Calculated properties

[r2SCAN+rVV10] Br-terminated Si(001)-(2×1), neutral P atom on Si's site, 2.36 nm² slab cell (remark: this method missed its lab check): segregation energy from the ninth atomic layer to the sixth atomic layer (negative if favourable) = 0.00 eV, segregation energy from the ninth atomic layer to the top atomic layer, with that site's Br gone to the gas as ½ Br2 (negative if favourable) = 0.64 eV
[rev-vdW-DF2//r2SCAN+rVV10] Br-terminated Si(001)-(2×1), neutral As atom on Si's site, 2.36 nm² slab cell (remark: r2SCAN+rVV10 missed its lab check): segregation energy from the ninth atomic layer to the sixth atomic layer (negative if favourable) = 0.01 eV, segregation energy from the ninth atomic layer to the top atomic layer, with that site's Br gone to the gas as ½ Br2 (negative if favourable) = 0.31 eV
[ωB97M-V//r2SCAN+rVV10] Cl-terminated Si(001)-(2×1), neutral C atom on Si's site, 2.36 nm² slab cell (remark: r2SCAN+rVV10 missed its lab check): segregation energy from the ninth atomic layer to the sixth atomic layer (negative if favourable) = -0.03 eV
[RPBE//r2SCAN+rVV10] clean Si(001)-2×1, calculated in a cell of four dimers, neutral Ge atom on Si's site, 1.18 nm² cell (remark: r2SCAN+rVV10 missed its lab check): segregation energy from the ninth atomic layer to the sixth atomic layer (negative if favourable) = 0.00 eV
[r2SCAN+rVV10] clean Ge(001)-2×1, strained by −3.0% in its plane, neutral P atom on Ge's site, 1.20 nm² cell (remark: this method missed its lab check): segregation energy from the ninth atomic layer to the sixth atomic layer (negative if favourable) = -0.18 eV
[rev-vdW-DF2//r2SCAN+rVV10] bare Si(001)-2×1 surface, neutral Sn atom on Si's site, 2.36 nm² slab cell (remark: r2SCAN+rVV10 missed its lab check): segregation energy from the ninth atomic layer to the sixth atomic layer (negative if favourable) = -0.02 eV
[RPBE//r2SCAN+rVV10] clean Ge(001)-2×1 with −3.0% in-plane biaxial strain, neutral B atom on Ge's site, 1.20 nm² slab cell (remark: r2SCAN+rVV10 missed its lab check): segregation energy from the ninth atomic layer to the sixth atomic layer (negative if favourable) = -0.02 eV
[HSE06-D3(BJ)//r2SCAN+rVV10] bare Ge(001)-2×1 surface, neutral As atom on Ge's site, 1.28 nm² slab cell (remark: r2SCAN+rVV10 missed its lab check): segregation energy from the ninth atomic layer to the sixth atomic layer (negative if favourable) = -0.19 eV
[r2SCAN+rVV10] clean Ge(001)-2×1, neutral Ga atom on Ge's site, 1.28 nm² cell (remark: this method missed its lab check; may include the trapping of the dopant's carrier): segregation energy from the ninth atomic layer to the sixth atomic layer (negative if favourable) = -0.01 eV
[rev-vdW-DF2//r2SCAN+rVV10] Cl-terminated Si(001)-(2×1), neutral Sb atom on Si's site, 2.36 nm² slab cell (remark: r2SCAN+rVV10 missed its lab check): segregation energy from the ninth atomic layer to the sixth atomic layer (negative if favourable) = 0.00 eV, segregation energy from the ninth atomic layer to the top atomic layer, with that site's Cl gone to the gas as ½ Cl2 (negative if favourable) = 0.33 eV
[r2SCAN+rVV10] bare Si(001)-2×1 surface, neutral Bi atom on Si's site, 2.36 nm² slab cell (remark: this method missed its lab check): segregation energy from the ninth atomic layer to the sixth atomic layer (negative if favourable) = -0.14 eV